| compound | space group | case | method | remark | m$_e$* [m_0] |
|---|---|---|---|---|---|
| W$_4$MoS$_6$Te$_4$ | Cm, no. 8 | - | rVV10 | - | 0.83 |
| GaAlTe$_3$ | Cc, no. 9 | - | LAK | - | 0.24 |
| Ra4Mg4Sb3PH4 | P3m1 | - | r2SCAN+rVV10 | - | 0.40 |
| Bi$_2$PoSe$_2$ | R3m, no. 160 | nanosheet, thickness 1 layer | HSE06+D3(BJ) | - | 0.09 |
| GaAlSe$_3$ | C2/m, no. 12 | nanosheet, 2L | GAM | - | 0.22 |
| LiScI$_4$ | C2/m, no. 12 | nanosheet, thickness 1 layer | rVV10 | doubtful | 0.82 |
| aluminum nitride | - | - | SG4 | - | 0.29 |
| yttrium disulfide | C2/m, no. 12 | - | r2SCAN+SOC | - | 0.44 |
| Ba3Be3AsP2H3 | R3 | - | revTPSS | - | 0.96 |
| Li$_2$BaSiSTe$_3$ | Cm, no. 8 | - | HSE12s | - | 0.34 |
| ordered CdSe$_{0.75}$Te$_{0.25}$ | Cm, no. 8 | - | DFT (LDA) | doubtful: the gap is so narrow that the bands may be inverted | 0.04 |
| ZrSe2 | Pca21 | - | DFT-PBEsol | - | 1.25 |
| ZnPS$_3$ | P$\bar{1}$, no. 2 | nanosheet, thickness 1 layer | r2SCAN+D3(BJ) | - | 0.62 |
| SrH$_2$S$_2$ | P$\bar{3}$m1, no. 164 | nanosheet, 4L | rVV10 | - | 0.64 |
| NbSe$_2$Cl$_2$ | P$\bar{1}$, no. 2 | nanosheet, thickness 1 layer | r2SCAN+D3(BJ) | - | 1.38 |
| Rb$_2$MgFeH$_6$ | P$\bar{3}$m1, no. 164 | - | DFT (LDA) | - | 1.65 |